Calculated properties

HgCdTeS [R3m] by HSE06+D3 -> magnetization M 0.00 μ_B/atom
Ti₇N₉ [P4/mmm] by r2SCAN meta-GGA -> magnetization M 0.00 μ_B/atom
MoSnO₃ [R3̄] by r2SCAN meta-GGA -> magnetization M 0.00 μ_B/atom
BeP2 [C2/c] by r²SCAN+rVV10 -> magnetization M 0.00 μ_B/atom
Cs3Lu2Cl9 [R-3c] by r2SCAN meta-GGA -> magnetization M 0.00 μ_B/atom
B3As2P [Imm2] by HSE06+D3 -> magnetization M 0.00 μ_B/atom
Mo₆NdSb₂Te₆ [R3̄] by r2SCAN meta-GGA (remark: 4f moments left out) -> magnetization M 0.00 μ_B/atom
Al₈Bi₂₂AgLaO₄₈ [Pm] by r²SCANh -> magnetization M 0.00 μ_B/atom